Calculated properties

Calculations on trigonal FeI2 [#164] (biaxially strained by +2% in the (0001) plane) with rev-vdW-DF2 yield a mean atomic volume of 30.8 Å³ per atom.